r2SCAN ΔSCF on r2SCAN+rVV10 geometries gives a Hf atom (bonded to 4 I, and to 2 F of the surface) of intact adsorbed HfI4 on monoclinic HfO₂(1̄11) fluorinated to 18.3 F atoms/nm² (at a coverage of 0.76/nm²) (remark: not checked against measurements; the surface is metastable, as it has a lower form; at best metastable, as a reacted form is lower; a bond of the surface opens; less sure for a transition metal in a compound) a ΔE_B(Hf 4f7/2) relative to Hf bound to 4 I in HfI₄(g) of -0.29 eV, a Hf 4f7/2 initial-state shift vs. Hf bound to 4 I in HfI₄(g) of 0.45 eV and a core-hole screening part of the Hf 4f7/2 CLS relative to Hf coordinated to 4 I in an isolated HfI₄ molecule of -0.74 eV.